Within r²SCAN ΔSCF on r²SCAN+rVV10 geometries, a surface Mo atom (bonded to H and 10 Mo; level with the adsorbate-free surface's top heavy atom; one of 4 alike) beside reacted H2S (split into S (on Mo) and 2 × H (on Mo)) on clean Mo(110) (coverage 0.89 × 10¹⁴ cm⁻²) (remark: other products may be lower) is found to have a binding energy of the Mo 3d5/2 photoemission line (zero at the Fermi level, calibrated using one measured line) of 227.74 eV, a Mo 3d5/2 core-level shift with respect to the substrate line of -0.15 eV, an initial-state Mo 3d5/2 chemical shift referenced to the substrate signal of -0.06 eV and a Mo 3d5/2 final-state shift vs. the substrate line of -0.09 eV.